{"compound": "Mn2ZnC", "system": "(11-20) film, about 8 Å thick (on the ordered crystal's own axes), with Cu for the outermost Mn", "method": "HSE06", "magnetic moment per atom [μB per atom]": 0.8}
{"compound": "Ba2CoB2O6", "space_group": "#12", "method": "r²SCAN+rVV10", "remark": "not the ground state", "magnetic moment per atom [μB per atom]": 0.3}
{"compound": "Fe7Ga3", "space_group": "#12", "system": "(100) surface, film thickness 12.7 Å", "method": "PBEsol", "magnetic moment per atom [μB per atom]": 1.6}
{"compound": "KNiCl3", "space_group": "C2/m", "method": "M06-SX", "magnetic moment per atom [μB per atom]": 0.4}
{"compound": "ScVFe2", "space_group": "#123", "system": "(110) surface, film thickness 4.1 Å", "method": "PBEsol", "remark": "doubtful", "magnetic moment per atom [μB per atom]": 0.4}
{"compound": "Ni2Cu3Ag3Al2", "space_group": "Pm", "method": "WC", "magnetic moment per atom [μB per atom]": 0.0}
{"compound": "CoNiCu3", "space_group": "#160", "system": "(11-20) surface, film thickness 5.0 Å", "method": "HSE06", "magnetic moment per atom [μB per atom]": 0.6}
{"compound": "Sc3Zr3MnBi2", "space_group": "P-62m", "method": "r2SCAN", "magnetic moment per atom [μB per atom]": 0.2}
{"compound": "Fe5PtPd3Ni", "space_group": "#99", "system": "(110) surface, film thickness 7.5 Å", "method": "HSE06", "magnetic moment per atom [μB per atom]": 1.9}
{"compound": "C15 LaCo2", "space_group": "#227", "method": "r2SCAN", "remark": "doubtful: two programs disagree under PBEsol", "magnetic moment per atom [μB per atom]": 0.5}
{"compound": "PdNi", "space_group": "#12", "system": "(001) surface, film thickness 13.0 Å", "method": "PBEsol", "magnetic moment per atom [μB per atom]": 0.5}
{"compound": "CeLuGa2O6", "space_group": "#155", "method": "PBEsol+SOC", "magnetic moment per atom [μB per atom]": 0.1}
{"compound": "SrVCoP2", "space_group": "#119", "method": "WC", "magnetic moment per atom [μB per atom]": 0.1}
{"compound": "SrCo2Ga2", "space_group": "#139", "system": "(100) surface, film thickness 6.2 Å", "method": "HSE06", "magnetic moment per atom [μB per atom]": 0.6}
{"compound": "TiVO3", "space_group": "#11", "method": "HSE06", "magnetic moment per atom [μB per atom]": 0.1}
{"compound": "PtNiO2", "system": "(11-20) film, about 7 Å thick (on the ordered crystal's own axes), with Cr for the outermost Ni", "method": "HSE06", "magnetic moment per atom [μB per atom]": 0.5}